Simulation summary

Compound & Space group & Case & Functional & Remark & Result \\
\hline
HfP$_{2}$ & Pnma & r2SCAN cell and atomic positions, with c > a > b & r2SCAN + Boltzmann transport with a constant mean free path & this method missed its lab check; the mean Hall coefficient's sign depends on the scattering that is assumed; the bands' parts of the mean Hall coefficient nearly cancel, so unequal scattering could change even its sign; so anisotropic that a polycrystal's value can lie far from the mean & ordinary weak-field Hall coefficient at 295 K (negative if electron-like) (field along a) 35.5 ×10⁻¹⁰ m³/C; ordinary weak-field Hall coefficient at 295 K (negative if electron-like) (field along b) -43.0 ×10⁻¹⁰ m³/C; ordinary weak-field Hall coefficient at 295 K (negative if electron-like) (field along c) 2.35 ×10⁻¹⁰ m³/C; ordinary weak-field Hall coefficient at 295 K (negative if electron-like) (averaged over directions) -1.73 ×10⁻¹⁰ m³/C \\
LaAg2In & Fm-3m & r2SCAN structure & HSE06 + Boltzmann transport with a constant relaxation time & the same calculation in r2SCAN missed its lab check on Hall coefficients for a constant mean free path; the lattice has imaginary phonons at 295 K in one or more functionals & ordinary weak-field Hall coefficient at 295 K (negative if electron-like) 0.237 ×10⁻¹⁰ m³/C \\
orthorhombic RhSi & - & r2SCAN cell and atomic positions, with c > a > b & r2SCAN + Boltzmann transport with a constant relaxation time & this method missed its lab check on Hall coefficients for a constant mean free path; the mean Hall coefficient's sign depends on the scattering that is assumed; so anisotropic that a polycrystal's value can lie far from the mean & ordinary weak-field Hall coefficient at 295 K (negative if electron-like) (field along a) 3.08 ×10⁻¹⁰ m³/C; ordinary weak-field Hall coefficient at 295 K (negative if electron-like) (field along b) 0.047 ×10⁻¹⁰ m³/C; ordinary weak-field Hall coefficient at 295 K (negative if electron-like) (field along c) 4.18 ×10⁻¹⁰ m³/C; ordinary weak-field Hall coefficient at 295 K (negative if electron-like) (averaged over directions) 2.44 ×10⁻¹⁰ m³/C \\
ScRhSi$_{2}$ & Pnma & r2SCAN cell and atomic positions, with c > a > b & HSE06 + Boltzmann transport with a constant relaxation time & the same calculation in r2SCAN missed its lab check on Hall coefficients for a constant mean free path; may not be converged; so anisotropic that a polycrystal's value can lie far from the mean & ordinary weak-field Hall coefficient at 295 K (negative if electron-like) (field along a) -2.89 ×10⁻¹⁰ m³/C; ordinary weak-field Hall coefficient at 295 K (negative if electron-like) (field along b) -9.21 ×10⁻¹⁰ m³/C; ordinary weak-field Hall coefficient at 295 K (negative if electron-like) (field along c) 16.7 ×10⁻¹⁰ m³/C; ordinary weak-field Hall coefficient at 295 K (negative if electron-like) (averaged over directions) 1.54 ×10⁻¹⁰ m³/C \\
YRhGe & Pnma & r2SCAN cell and atomic positions, with c > a > b & PBEsol + Boltzmann transport with a constant mean free path & the same calculation in r2SCAN missed its lab check & ordinary weak-field Hall coefficient at 295 K (negative if electron-like) (field along a) 3.00 ×10⁻¹⁰ m³/C; ordinary weak-field Hall coefficient at 295 K (negative if electron-like) (field along b) 2.24 ×10⁻¹⁰ m³/C; ordinary weak-field Hall coefficient at 295 K (negative if electron-like) (field along c) -3.78 ×10⁻¹⁰ m³/C; ordinary weak-field Hall coefficient at 295 K (negative if electron-like) (averaged over directions) 0.486 ×10⁻¹⁰ m³/C \\
BaRu$_{2}$Ge$_{2}$ & Fddd & r2SCAN-optimized geometry with lattice parameters a < b < c & HSE06 + Boltzmann transport with a constant mean free path & the same calculation in r2SCAN missed its lab check; the mean Hall coefficient's sign depends on the scattering that is assumed; so anisotropic that a polycrystal's value can lie far from the mean & ordinary weak-field Hall coefficient at 295 K (negative if electron-like) (field along a) 91.8 ×10⁻¹⁰ m³/C; ordinary weak-field Hall coefficient at 295 K (negative if electron-like) (field along b) 26.9 ×10⁻¹⁰ m³/C; ordinary weak-field Hall coefficient at 295 K (negative if electron-like) (field along c) -37.2 ×10⁻¹⁰ m³/C; ordinary weak-field Hall coefficient at 295 K (negative if electron-like) (averaged over directions) 27.2 ×10⁻¹⁰ m³/C \\
TiCr2 & Fd-3m & r2SCAN structure & r2SCAN + Boltzmann transport with a constant mean free path & this method missed its lab check; the mean Hall coefficient's sign depends on the scattering that is assumed & ordinary weak-field Hall coefficient at 295 K (negative if electron-like) -1.51 ×10⁻¹⁰ m³/C \\
LaIrSi & P2$_{1}$3 & structure optimized with r2SCAN & HSE06 + Boltzmann transport with a constant relaxation time & the same calculation in r2SCAN missed its lab check on Hall coefficients for a constant mean free path & ordinary weak-field Hall coefficient at 295 K (negative if electron-like) 6.84 ×10⁻¹⁰ m³/C \\
Sr$_{3}$Ge$_{2}$N$_{2}$ & P2$_{1}$/m & r2SCAN cell and atomic positions, with c > a > b & r2SCAN + Boltzmann transport with a constant mean free path & this method missed its lab check; so anisotropic that a polycrystal's value can lie far from the mean; numerically unsure, as it hardly conducts in one direction & ordinary weak-field Hall coefficient at 295 K (negative if electron-like) (averaged over directions) 2.22 ×10⁻¹⁰ m³/C \\
BiPd$_{2}$O$_{4}$ & P$\bar{1}$ & r2SCAN-optimized geometry with lattice parameters a < b < c & r2SCAN + Boltzmann transport with a constant mean free path & this method missed its lab check; it has a gap, or nearly one, in some functional, so may be no metal; a component's sign depends on the scattering that is assumed; so anisotropic that a polycrystal's value can lie far from the mean & ordinary weak-field Hall coefficient at 295 K (negative if electron-like) (averaged over directions) -25.4 ×10⁻¹⁰ m³/C \\
TaH$_{2}$ & Fm$\bar{3}$m & structure optimized with r2SCAN & PBEsol + Boltzmann transport with a constant relaxation time & the same calculation in r2SCAN missed its lab check on Hall coefficients for a constant mean free path & ordinary weak-field Hall coefficient at 295 K (negative if electron-like) -1.57 ×10⁻¹⁰ m³/C \\
Zr$_{6}$CuBi$_{2}$ & P$\bar{6}$2m & structure optimized with r2SCAN & r2SCAN + Boltzmann transport with a constant mean free path & this method missed its lab check; so anisotropic that a polycrystal's value can lie far from the mean & ordinary weak-field Hall coefficient at 295 K (negative if electron-like) (field along a) 0.750 ×10⁻¹⁰ m³/C; ordinary weak-field Hall coefficient at 295 K (negative if electron-like) (field along c) 29.9 ×10⁻¹⁰ m³/C; ordinary weak-field Hall coefficient at 295 K (negative if electron-like) (averaged over directions) 10.5 ×10⁻¹⁰ m³/C \\